Calculated properties

The reaction N-H* + HfCp(NMe2)3 → N-Hf(C5H5)(NMe2)2* + HNMe2 (HfCp(NMe2)3 = (cyclopentadienyl)tris(dimethylamido)hafnium) on amorphous Si3N4 with 4.3 × 10¹⁴ F/cm² and 4.3 × 10¹⁴ NH/cm² (1.16 nm² of surface per supercell) was studied in rev-vdW-DF2//r²SCAN+rVV10 (remark: not checked against measurements; its edge-sharing tetrahedra may be unusually reactive; one patch of a glass that a learned potential made; other bonds change too; the slab has a lower form), where its ΔE_r for forming the adsorbed products from the non-interacting reactants equals -1.30 eV, its ΔE_rxn (separated reactants → separated products) equals -0.52 eV and its product desorption energy equals 0.79 eV.

Within optB88-vdW//rev-vdW-DF2, the reaction (Cp)* → cyclo[CCHCHCHCH]* + H* on Mo(111) (remark: not checked against measurements) is found to have a reaction energy for separately adsorbed reactants and products of 0.03 eV.

the reaction PhEt* → cyclo[C(CHCH3)CHCHCHCHCH]* + H* on Ru(0001) (PhEt: ethylbenzene) was studied in rev-vdW-DF2 (remark: not checked against measurements), where its reaction energy for separately adsorbed reactants and products equals -0.61 eV.

Within rev-vdW-DF2, the reaction RuF5* + AlCl2* → RuF4* + AlCl2F* on the Al-terminated RuAl(100) surface (remark: this method puts whole depositions too far uphill) is found to have a reaction energy for separately adsorbed reactants and products of -2.65 eV.

Within RPBE//rev-vdW-DF2, the bond-breaking step CH3OH* → CH3O* + hydrogen adatom on rhodium (111) with a preadsorbed CO density of 6.0 nm⁻² (slab area 1.01 × 10⁻¹⁴ cm² per cell) (remark: not checked against measurements) is found to have a reaction energy for separately adsorbed reactants and products of 0.18 eV.

Within r²SCAN+rVV10//rev-vdW-DF2, the reaction Al(N(CH3)2)3Cl* → Al(N(CH3)2)2Cl* + N(CH3)2* on Al-terminated θ-CuAl2(001) (remark: this method puts whole depositions too far uphill) is found to have a reaction energy for separately adsorbed reactants and products of -0.27 eV.

The reaction [C5H13O2Si]* + Mo(PhEt)2 → [C5H13O2Si]Mo(PhEt)* + PhEt (Mo(PhEt)2 = bis(ethylbenzene)molybdenum) at a full inhibitor layer of trimethoxy(propyl)silane (bound by Si(nPr)(OMe)3 + H* → SiC5H13O2* + CH4O; 2.8 per nm²) on amorphous SiO2 surface with an OH density of 4.1 nm⁻² (1.45 nm² of surface per supercell) was studied in rev-vdW-DF2//r²SCAN+rVV10 (remark: not checked against measurements; one patch of a glass that a learned potential made; the slab has a lower form), where its ΔE_rxn (separated reactants → separated products) equals 1.94 eV.

The etch step (*Ge)2(*SiH)SiH + F2(g) → (*Ge)(*SiH)SiHF + *GeF (F2 breaking the Si-Ge back bond; Ge in place of two of the site's Si neighbours) on dimer-reconstructed Si(100)-(2×1) surface with each dimer atom capped by one H (periodic surface cell, 1.18 nm² in area) was studied in rev-vdW-DF2//r²SCAN+rVV10 (remark: not checked against measurements), where its reaction energy with the separated reactants as the zero of energy equals -5.98 eV.

Within r²SCAN on r²SCAN+rVV10 geometries, the reaction Si-O + H2 → Si-H + H-O of one molecule with one Si-O bond in amorphous-phase HfSiO4 (one site chosen for a low-lying TS, bond length 1.59 Å, attacked Si neighbors: 4 O, leaving O neighbors: 1 Si + 1 Hf, Si–O–Hf angle: 103°) (remark: the same calculation in r2SCAN+rVV10 missed its lab check on reaction energies; a learned potential made the glass; other bonds change too; the search is unsure in glasses with a metal; the attacked bond doesn't fully break) is found to have a ΔE_rxn (vs. free molecule + empty glass, negative = favourable) of 0.64 eV.

Within rev-vdW-DF2, the reaction cyclo[CH2CH2CH2CH2CH2CH]* → cyclo[CH2CH2CH2CH2CHCH]* + H* on Mo/N-terminated β-Mo2N(001) (remark: not checked against measurements) is found to have a reaction energy for separately adsorbed reactants and products of -0.26 eV.

The reaction Si-OH + HCl → Si-Cl + H2O of one molecule with one Si-OH bond in amorphous SiO2 with one OH group per six Si atoms (Si36O75H6 model) (r(Si–O) = 1.62 Å, θ(Si–O–H) = 118°, one bond selected for low E_TS, attacked Si CN = 4 (O), leaving O CN = 1 (H) + 1 (Si)) was studied in r²SCAN+rVV10 (remark: this method missed its lab check on reaction energies; the glass is a bond-switching model), where its energy change on reaction (starting from the free gas and the empty glass, by-product lost to the gas phase, negative if energetically favoured) equals 0.15 eV.

Ti(HI)NI* dissociation into TiNI* and HI* on the N/Ti-terminated TiN(100) surface was studied in rev-vdW-DF2 (remark: this method puts whole depositions too far uphill), where its reaction energy for separately adsorbed reactants and products equals 0.44 eV.

The etch step *Ga + *NH2 + HBr(g) → *Ga-Br + NH3(g) (HBr turning NH2 into NH3) on GaN(10-10), with one NH2 on each top Ga and one H on each top N (0.99 nm² cell) was studied in rev-vdW-DF2//r²SCAN+rVV10 (remark: not checked against measurements), where its ΔE (separated reactants → separated products) equals -1.01 eV and its rxn energy (sep. reactants → sep. products, best site found) equals -1.16 eV.

the reaction Rh(Cp)* → Rh(cyclo[CCHCHCHCH])* + H* on Si-terminated MnP-type RhSi(011) (axes b < a < c) was studied in r²SCAN+rVV10//rev-vdW-DF2 (remark: this method puts whole depositions too far uphill), where its reaction energy for separately adsorbed reactants and products equals 0.38 eV.

Within r²SCAN+rVV10, the reaction MoCl5 → MoCl4* + Cl* at a full inhibitor layer of aniline (bound by aniline → C6H6N* + H*; 2.7 per nm²) on NiSi(010) without adsorbates, in the Pnma convention that takes b as the shortest axis (1.13 nm² of surface per supercell) (remark: not checked against measurements; the slab has a lower form) is found to have a ΔE_r for forming the adsorbed products from the non-interacting reactants of -2.68 eV.

Within RPBE//rev-vdW-DF2, dissociation of adsorbed Ta(CH3)Cl into Ta(CH3)* and Cl* on Al-terminated Al3Ta(110) (remark: this method puts whole depositions too far uphill) is found to have a reaction energy for separately adsorbed reactants and products of 0.65 eV.

Within rev-vdW-DF2, Al(CH3)* + H* → Al* + CH4* on the Al-terminated Al3Ti(110) surface (remark: this method puts whole depositions too far uphill) is found to have a reaction energy for separately adsorbed reactants and products of 0.04 eV.

dissociation of adsorbed Si2H6 into SiH3SiH2* and H* on Si-terminated NiSi2(111) was studied in rev-vdW-DF2 (remark: not checked against measurements), where its reaction energy for separately adsorbed reactants and products equals -0.76 eV.

The reaction O-H* + Ru(EtCp)2 → O-Ru(EtCp)* + EtCpH (Ru(EtCp)2 = bis(ethylcyclopentadienyl)ruthenium) at a full inhibitor layer of bis(dimethylamino)dimethylsilane (bound by SiMe2(NMe2)2 + H* → SiC4H12N* + C2H7N; 1.7 per nm²) on amorphous HfO2 surface with an OH density of 6.7 nm⁻² (1.19 nm² of surface per supercell) was studied in HSE06-D3(BJ)//r²SCAN+rVV10 (remark: not checked against measurements; a surface atom is drawn up, over an unknown barrier; one patch of a glass that a learned potential made; the separated products may be too high), where its ΔE_rxn (separated reactants → separated products) equals 3.36 eV.

Within optB88-vdW//rev-vdW-DF2, H scission step BH2OC(CF3)(CHC(CF3)(O))* → BHOC(CF3)(CHC(CF3)(O))* + H* on the (111) facet of Cu (remark: not checked against measurements) is found to have a reaction energy for separately adsorbed reactants and products of 0.10 eV.

Within r²SCAN+rVV10, the reaction [C5H7O2]* + MoCl5 → Cl* + [C5H7O2]MoCl4* at a full inhibitor layer of acetylacetone (enol) (bound by Hacac + OH* → C5H7O2* + H2O; 3.1 per nm²) on amorphous Ta2O5 surface with an OH density of 4.7 nm⁻² (1.27 nm² of surface per supercell) (remark: not checked against measurements; in the adsorbed product the ligand only bridges to the surface; one patch of a glass that a learned potential made; the slab has a lower form) is found to have a ΔE_r for forming the adsorbed products from the non-interacting reactants of -0.57 eV.

the elementary step SiHCH3* + * → CH3* + SiH* on Si-terminated TiSi2(111) in the C54 phase was studied in RPBE//rev-vdW-DF2 (remark: not checked against measurements), where its reaction energy for separately adsorbed reactants and products equals 0.50 eV.

The etch step HF(g) → F (on 2 Sr) + H (on 1 O) (HF splitting its H-F bond, starting over Sr and O) on clean SrO-terminated (001) surface of tetragonal SrTiO3 (periodic surface cell, 1.21 nm² in area) was studied in ωB97M-V//r²SCAN+rVV10 (remark: not checked against measurements), where its reaction energy with the separated reactants as the zero of energy equals -2.27 eV.

Within rev-vdW-DF2//r²SCAN+rVV10, the reaction HfCl4 → HfCl3* + Cl* at a full inhibitor layer of 1-hexene (bound by BuCHCH2 → C6H11* + ½ H2; 3.4 per nm²), less one molecule per cell, on bare W(110) slab (1.48 nm² of surface per supercell) (remark: not checked against measurements; the inhibitors move aside, over an unknown barrier) is found to have a ΔE_r for forming the adsorbed products from the non-interacting reactants of -1.35 eV.